Simulation summary

Calculations on HfCuSi (space group P4/nmm) with DFT (r2SCAN) yield an electronic density of states at the Fermi level N(EF) of 0.31 per eV per atom. Calculations on Cr2Ni5Rh (space group Immm, no. 71) with DFT (r2SCAN) yield an electronic density of states at the Fermi level N(EF) of 1.19 per eV per atom. Measurements on CuSiO3·H2O (R-3) find a Curie-Weiss temperature of -70 K (dioptase, polycrystal, vibrating-sample magnetometer). Calculations on dioptase (CuSiO3·H2O) with r2SCAN+U yield a critical temperature for antiferromagnetic order of 12 K, a mean-field transition temperature TMF of 26 K, a Weiss temperature of -17 K, a magnon bandwidth of 15 meV, a maximum magnon velocity of 5.2 km/s and a lowest spin-wave speed c_min of 2.2 km/s. With DFT (r2SCAN), we obtain for LaIn6Sn (space group Cmmm, no. 65) an average La Bader charge of 1.26 e, an average In Bader charge of -0.15 e and an average Sn Bader charge of -0.39 e.